Calculated properties

At the r2SCAN+rVV10 level, WCl₅ on amorphous HfO₂ bearing 6.7 nm⁻² F (associative (non-dissociative) adsorption at 0.84 nm⁻²) (remark: one small patch, and a learned potential made the glass; the surface is metastable, as it has a lower form; a bond of the surface opens) shows a shortest bond from adsorbate Cl to surface Hf of 2.58 angstrom, a shortest bond from adsorbate W to surface O of 1.79 angstrom and a largest change in d(W–Cl) from the free to the adsorbed molecule of 0.327 angstrom. At the G0W0@ωB97X-D3(BJ)//ωB97X-D3(BJ) level, gaseous InMe(tBu) (name: (tert-butyl)(methyl)indium) (remark: not checked against measurements) shows an IE of occupied level 13, numbered from the top with degenerate levels merged of 21.3 eV, an IE of occupied level 14, numbered from the top with degenerate levels merged of 22.1 eV, an IE of occupied level 15, numbered from the top with degenerate levels merged of 23.6 eV, an IE of occupied level 16, numbered from the top with degenerate levels merged of 23.9 eV and an IE of occupied level 17, numbered from the top with degenerate levels merged of 25.0 eV. At the r2SCAN+rVV10 level, the band of the symmetric Mo-B stretch of B bonded to four Mo (one mode per cell) at the reacting site after the step BH3 → BH2* + H* on clean Mo(110) surface (supercell cross-section 1.1 nm²) (remark: such values missed their lab check in r2SCAN+rVV10; the product may have lower forms) shows a harmonic normal-mode frequency of 535 1/cm and a harmonic freq. (deuterated, H → D) of 503 1/cm. At the harmonic transition-state theory on r2SCAN+rVV10//rev-vdW-DF2 level, the reaction Ni(CH3CH(CH2)CH3)Cl* → NiCl* + CH3CH(CH2)CH3* on Al-terminated NiAl(100) (remark: the same calculation in rev-vdW-DF2 missed its lab check on barriers; the saddle has no imaginary mode on a rigid slab) shows a log10 of the rate constant of the forward reaction in s⁻¹ at 200 °C of 7.5, a log10 of the rate constant of the forward reaction in s⁻¹ at 300 °C of 8.4, a log10 of the rate constant of the forward reaction in s⁻¹ at 400 °C of 9.1 and a log10 of the reverse rate coefficient in s⁻¹ per surface site at 300 °C, for unit coverages of the reacting species of 7.1. At the RPBE on rescaled r2SCAN geometries level, a free-standing (111) slab, 1.24 nm thick, of TiSi₂ (titanium silicide) in Fddd, no. 70 (a<b<c axis convention, 20 atomic layers, both sides ending in Si with the cut 0.28 Å above the next Si layer, ordered layer of adsorbed H (4.4 atoms/nm²) on the top surface, evaluated at 300 K for current along [101̄]) (remark: not checked against measurements) shows a width-normalised ballistic conductance for a chemical potential shift of -0.2 eV of 6.73 G₀/nm, a width-normalised ballistic conductance for a chemical potential shift of -0.1 eV of 5.95 G₀/nm, a width-normalised ballistic conductance for a chemical potential shift of +0.1 eV of 5.31 G₀/nm and a width-normalised ballistic conductance for a chemical potential shift of +0.2 eV of 5.35 G₀/nm. According to ωB97M-V//ωB97X-D3(BJ), the gas-phase reaction of Co(CH₂CHCH₂)(CO)₂ with CH₃CH₂I giving the oxidative-addition product Co(CH₂CHCH₂)(C₂H₅)I(CO)₂ has an Eckart tunnelling correction κ for the highest-energy TS at 100 °C of 1.1, an Eckart tunnelling correction κ for the highest-energy TS at 200 °C of 1.1, an Eckart tunnelling correction κ for the highest-energy TS at 300 °C of 1 and an Eckart tunnelling correction κ for the highest-energy TS at 400 °C of 1. According to DFT (PBEsol), the band of the umbrella of CH3 bonded to Al (3 modes per cell) at the reacting site after the step O-SiMe3* + [AlMe2(OiPr)]2 → O-Al2Me3(OiPr)2* + SiMe4 (earlier: SiMe3(NMe2) binds at O-H and loses NMe2 as HNMe2) on α-cristobalite SiO₂(101) slab bearing 4.9 single silanols (≡Si-OH) per square nanometer of surface (supercell cross-section 1.6 nm²) (remark: not checked against measurements; the product may have lower forms) has an IR intensity per cell with the field normal to the surface of 110 km/mol. At the rev-vdW-DF2 level, the reaction Nb(CH3)3Cl2* → Nb(CH3)2Cl2* + CH3* on Si-terminated NbSi2(10-12) precovered with 6.5 CH3 per nm² (1.53 nm² cell) (remark: this method missed its lab check on clean surfaces' barriers; the barrier may be far too high, as the path may not begin at the reactant's lowest pose; the saddle has no imaginary mode on a rigid slab; the surface itself rearranges; the layer rearranges into a higher form than its reference, and a lower one may exist; may include a further rebuilding of the surface; it binds differently on the clean surface) shows a transition-state destabilisation relative to the clean surface, both energies referenced to the gas (positive = less stable) of 2.51 eV.